Computed values

We ran LAK on r²SCAN geometries on an H atom (neighbours Ga at 1.54 Å (which has 3 O), Ga at 2.02 Å (3 O); nearest O at 2.39 and 2.56 Å) at an O vacancy holding one H (charge -1; as H on metal; the missing O was bonded to 1 In and 2 Ga; nearest metals Ga at 1.6 Å, Ga at 2.0 Å, In at 2.2 Å, Ga at 3.3 Å and Ga at 3.3 Å) in amorphous In-Ga mixed oxide with a molar In-to-Ga ratio of 1:5 (remark: such values missed their lab check, which had only other elements; a learned potential made the glass; metals trap two of the electrons, and in HSE06 such forms are almost never as stable as charge +1) and found that its C_Q (e²qQ/h) of ²H is 0.101 MHz and its electric-field-gradient (EFG) asymmetry η is 0.04.
We ran HSE06 on r²SCAN geometries on an H atom (neighbours Zn at 1.62 Å (which has 3 O), In at 1.86 Å (4 O); nearest O at 2.46 and 2.50 Å; H at 2.20 Å) at an O vacancy holding two H (charge 0; as two H on metals; the missing O was bonded to 3 In and 1 Zn; nearest metals Zn at 1.9 Å, In at 2.1 Å, In at 2.2 Å, In at 2.8 Å and In at 3.0 Å) in amorphous In-Zn oxide (In:Zn = 1:1) (remark: such values missed their lab check, which had only other elements; a learned potential made the glass) and found that its C_Q (e²qQ/h) of ²H is 0.075 MHz and its electric-field-gradient (EFG) asymmetry η is 0.32.
We ran r2SCAN on an H atom (neighbours Ga at 1.75 Å (which has 4 O), Ga at 1.77 Å (4 O); nearest O at 2.56 and 2.69 Å) at an O vacancy holding two H (charge +2; as one H on metal and a hydroxyl; the missing O was bonded to 1 In and 2 Ga; nearest metals Ga at 1.8 Å, Ga at 2.0 Å, In at 2.6 Å, In at 3.3 Å and In at 3.3 Å) in amorphous In-Ga mixed oxide with a molar In-to-Ga ratio of 2:1 (remark: such values missed their lab check, which had only other elements; a learned potential made the glass; includes a lasting rearrangement of the glass) and found that its C_Q (e²qQ/h) of ²H is 0.073 MHz and its electric-field-gradient (EFG) asymmetry η is 0.08.
We ran LAK on r²SCAN geometries on an H atom (neighbours Zn at 1.78 Å (which has 3 O), Zn at 1.79 Å (3 O), Zn at 1.92 Å (3 O); nearest O at 2.92 and 2.93 Å) at an O vacancy holding two H (charge 0; as two H on metals; the missing O was bonded to 4 Zn; nearest metals Zn at 1.6 Å, Zn at 2.1 Å, Zn at 2.1 Å, Zn at 2.7 Å and Zn at 3.5 Å) in amorphous Ga-Zn mixed oxide with a molar Ga-to-Zn ratio of 1:5 (remark: such values missed their lab check, which had only other elements; a learned potential made the glass; includes a lasting rearrangement of the glass) and found that its C_Q (e²qQ/h) of ²H is -0.040 MHz and its electric-field-gradient (EFG) asymmetry η is 0.72.
We ran LAK on r²SCAN geometries on an H atom (neighbours Ga at 1.59 Å (which has 3 O), Ga at 1.74 Å (4 O); nearest O at 2.32 and 2.47 Å) at an O vacancy with two H 2.7 and 4.2 Å away (charge +2; as one H on metal and a hydroxyl; the missing O was bonded to 3 Ga; the metals nearest to the vacant site are Ga at 2.0 Å, Ga at 2.1 Å, Ga at 2.4 Å, Ga at 2.8 Å and Ga at 3.4 Å) in amorphous Ga-Zn oxide (Ga:Zn = 5:1) (remark: such values missed their lab check, which had only other elements; a learned potential made the glass) and found that its C_Q (e²qQ/h) of ²H is 0.108 MHz and its electric-field-gradient (EFG) asymmetry η is 0.18.
We ran r2SCAN on an H atom (of a hydroxyl; nearest O at 0.982 and 1.84 Å; its O has Zn at 1.93 Å (which has 4 O), Zn at 1.97 Å (4 O)) at interstitial H (charge +1; as a hydroxyl; nearest metals Zn at 2.4 Å, Zn at 2.6 Å, Zn at 2.6 Å, Zn at 2.8 Å and Zn at 2.9 Å) in amorphous In-Zn oxide (In:Zn = 1:5) (remark: such values missed their lab check, which had only other elements; a learned potential made the glass; includes a lasting rearrangement of the glass) and found that its C_Q (e²qQ/h) of ²H is 0.240 MHz and its electric-field-gradient (EFG) asymmetry η is 0.05.
When an H atom (of a hydroxyl; nearest O at 1.006 and 1.57 Å; its O has Ga at 1.87 Å (which has 4 O), In at 2.16 Å (5 O)) at interstitial H (charge +1; as a hydroxyl; nearest metals Ga at 2.5 Å, Zn at 2.6 Å, Ga at 2.7 Å, In at 2.7 Å and In at 2.8 Å) in amorphous In-Ga-Zn oxide (In:Ga:Zn = 1:1:2) is calculated with LAK on r²SCAN geometries (remark: such values missed their lab check, which had only other elements; a learned potential made the glass; includes a lasting rearrangement of the glass), the C_Q (e²qQ/h) of ²H is 0.169 MHz and the electric-field-gradient (EFG) asymmetry η is 0.09.
We ran LAK on r²SCAN geometries on an H atom (of a hydroxyl; nearest O at 0.973 and 2.07 Å; its O has Ga at 1.88 Å (which has 4 O), Ga at 1.93 Å (5 O)) at interstitial H (charge +1; as a hydroxyl; nearest metals Ga at 2.5 Å, Ga at 2.6 Å, Ga at 2.7 Å, Zn at 2.9 Å and Ga at 2.9 Å) in amorphous Ga-Zn mixed oxide with a molar Ga-to-Zn ratio of 2:1 (remark: such values missed their lab check, which had only other elements; a learned potential made the glass; includes a lasting rearrangement of the glass) and found that its C_Q (e²qQ/h) of ²H is 0.269 MHz and its electric-field-gradient (EFG) asymmetry η is 0.09.
We ran r2SCAN on an H atom (neighbours Ga at 1.64 Å (which has 3 O), Zn at 1.89 Å (4 O); nearest O at 2.64 and 2.66 Å) at an O vacancy holding one H (charge +1; as H on metal; the missing O was bonded to 1 Ga and 3 Zn; nearest metals Ga at 1.8 Å, Zn at 2.1 Å, Zn at 2.4 Å, Zn at 2.5 Å and In at 3.2 Å) in amorphous In-Ga-Zn oxide (In:Ga:Zn = 3:2:1) (remark: such values missed their lab check, which had only other elements; a learned potential made the glass) and found that its C_Q (e²qQ/h) of ²H is 0.066 MHz and its electric-field-gradient (EFG) asymmetry η is 0.27.
When an H atom (neighbours In at 2.04 Å (which has 5 O), In at 2.08 Å (4 O), In at 2.44 Å (5 O); nearest O at 2.65 and 2.69 Å) at an O vacancy holding one H (charge +1; as H on metal; the missing O was bonded to 4 In; nearest metals In at 2.2 Å, In at 2.3 Å, In at 2.3 Å, In at 2.6 Å and In at 3.9 Å) in amorphous In2O3 is calculated with r2SCAN (remark: such values missed their lab check, which had only other elements; a learned potential made the glass), the C_Q (e²qQ/h) of ²H is -0.025 MHz and the electric-field-gradient (EFG) asymmetry η is 0.48.